Calculated properties

- aqueous conversion of [Co(C2H6O7P2)(H2O)4]⁺ (octahedral, singlet, ligand bound by 2 phosphoryl O, protonated at alcohol O and phosphoryl O ×2) to [Co(C2H6O7P2)(H2O)3]⁺ (octahedral, quintet, ligand bound by 1 alcohol O and 2 phosphoryl O, protonated at phosphoryl O ×3), balanced by liquid water; ligand, in any protonation state: 1-hydroxyethane-1,1-diphosphonate: LC-ωPBE-D3(BJ)/SMD//B3LYP-D4 with no outer waters (remark: not checked against measurements) standard free energy change ΔG° at 25 °C 7.1 kJ/mol
- NMe3 adsorbed on fluorinated monoclinic HfO2(-111), with 18.3 F per nm², coverage 0.76 per nm², intact: rev-vdW-DF2//r²SCAN+rVV10 (remark: not checked against measurements; the surface is metastable, as it has a lower form; a bond of the surface opens) ΔE_ads (negative means binding) -0.88 eV
- amorphous Si3N4 with 4.3 F and 4.3 NH per nm², reaction F* + aniline → NHPh* + HF, 1.16 nm² cell: rev-vdW-DF2//r²SCAN+rVV10 (remark: not checked against measurements; its edge-sharing tetrahedra may be unusually reactive; one patch of a glass that a learned potential made; the slab has a lower form) ΔEr for forming the adsorbed products from the non-interacting reactants 0.51 eV, energy of the separated products relative to the separated reactants 0.72 eV, product desorption energy 0.21 eV
- dissociative ionization of gaseous HfCl(OH)2 to HfCl(OH)⁺ + OH + 2e⁻ by electron impact: CCSD(T)//ωB97X-D3(BJ) (remark: not checked against measurements) thermochemical reaction threshold ΔE(0 K) 12.69 eV
- amorphous Ga-Zn oxide (Ga:Zn = 5:1), O atom (bonded to 1 Ga and 3 Zn; 3.79 Å from the defect) at an O vacancy holding one H (charge -1; as H on metal; the missing O was bonded to 2 Ga and 2 Zn; nearest metals Ga at 1.4 Å, Ga at 1.7 Å, Ga at 2.1 Å, Ga at 3.0 Å and Ga at 3.6 Å): r2SCAN meta-GGA (remark: such values missed their lab check; a learned potential made the glass; metals trap two of the electrons, and in HSE06 such forms are almost never as stable as charge +1) ¹⁷O C_Q -2.81 MHz, quadrupolar asymmetry parameter ηQ 0.41
- CH3O on Rh(211): rev-vdW-DF2 (remark: this method missed its lab check) formation energy relative to CH4(g), H2O(g) and H2(g) 0.40 eV
- Si at the [001] Σ13 (510) symmetric tilt grain boundary in bcc Mo, substitutional at the most open Mo site, one solute per 0.76 nm²: r2SCAN meta-GGA (remark: this method missed its lab check) impurity segregation energy with respect to the substitutional position in bulk Mo (negative = attractive) 0.45 eV
- RuAl (ruthenium aluminide) in Pm-3m, bound S–vacancy pair, with the vacancy on the Ru site,, S with 7 Ru and 4 Al neighbors, one Al leaving its site to form the antisite Al_Ru, incl. vacancy formation, μ_S from S2(g), μ_Ru from pure Ru: r2SCAN meta-GGA (remark: not checked against measurements) energy of solution ΔE_sol (ZPE not included) 0.67 eV, solution energy E_sol including zero-point energy 0.70 eV
- bare W(110), reaction HfCl4 → HfCl3* + Cl* at a full inhibitor layer of 1,2-ethanedithiol (bound by ethanedithiol → C2H4* + 2 S* + H2; 2.0 per nm²), 1.48 nm² cell, gas at 10 Pa: transition-state theory on rev-vdW-DF2//r²SCAN+rVV10 (remark: not checked against measurements; an unconfirmed saddle; the inhibitors move aside, over an unknown barrier; the product can fall back, so it assumes a further step that takes 1 s; with estimated vibrations) log10 of the net turnover frequency in s⁻¹ at 150 °C, neglecting competing reactions -4.4, log10 of the net turnover frequency in s⁻¹ at 250 °C, neglecting competing reactions -6.3, log10 of the net turnover frequency in s⁻¹ at 350 °C, neglecting competing reactions -7.5
- gaseous GaCl⁻, doublet, anion of: gallium monochloride: ωB97X-D3(BJ) R_Ga–Cl 2.373 Å
- (2×1)-reconstructed Ge(100) surface with each dimer atom capped by a single H, etch step (*Ge)2(*GeH)GeH + F(g) → (*Ge)2(*GeH)Ge• + HF(g) (F• taking H), 1.28 nm² surface cell: rev-vdW-DF2//r²SCAN+rVV10 (remark: not checked against measurements) energy of the separated products relative to the separated reactants -3.13 eV, relative energy of the adsorbed product state (separated reactants = 0) -3.28 eV, desorption energy of the gas-phase product 0.16 eV
- amorphous In-Zn mixed oxide with a molar In-to-Zn ratio of 1:5, O atom (bonded to 1 In and 3 Zn; 2.84 Å from the defect) at interstitial H (charge +1; as a hydroxyl; nearest metals Zn at 2.3 Å, Zn at 2.4 Å, Zn at 2.4 Å, Zn at 2.5 Å and Zn at 2.9 Å): HSE06 on r²SCAN geometries (remark: such values missed their lab check; a learned potential made the glass; includes a lasting rearrangement of the glass) ¹⁷O C_Q 2.32 MHz
- InGaZnO4 quenched into the amorphous state at 270 K ps⁻¹, In atom (bonded to 5 O; to 6 O without the defect; 3.95 Å from the defect) at an O vacancy holding two H (charge +2; as one H on metal and a hydroxyl; the missing O was bonded to 1 In, 1 Ga and 2 Zn; nearest metals Ga at 1.8 Å, Zn at 2.1 Å, In at 2.3 Å, Zn at 2.5 Å and Zn at 3.3 Å): r2SCAN meta-GGA (remark: such values missed their lab check, which had only other elements; a learned potential made the glass) quadrupole coupling constant C_Q of ¹¹⁵In -314 MHz, quadrupolar asymmetry parameter ηQ 0.49
- (Nd, Ta) co-doped rutile TiO2 with 1 Nd and 1 Ta on Ti sites in 8 formula units, relaxed to zero stress, lowest-energy configuration sampled, SG P1: r²SCAN+rVV10 (remark: not checked against measurements; functionals give different forms of the rutile cell) maximum deviation of oxygen from its ideal crystallographic position 0.48 Å
- SrCd2Ga2 intermetallic in I4/mmm, structure optimized with r2SCAN: HSE06 + Boltzmann transport with a constant mean free path (remark: the same calculation in r2SCAN missed its lab check) apparent carrier concentration from the magnitude of the mean Hall coefficient at 295 K 3.35 ×10²² cm⁻³, Hall mobility per nm of mean free path at 295 K 1.26 cm²/Vs
- amorphous In-Ga mixed oxide with a molar In-to-Ga ratio of 3:1, 12 O atoms (those within 4 Å of the defect) at an O vacancy (charge 0; the missing O was bonded to 1 In and 2 Ga; nearest metals Ga at 1.6 Å, Ga at 1.9 Å, In at 2.0 Å, Ga at 3.2 Å and In at 3.2 Å): r2SCAN meta-GGA (remark: not checked against measurements; a learned potential made the glass) initial-state contribution to the mean oxygen 1s binding-energy shift from the same atoms in the absence of the defect -0.03 eV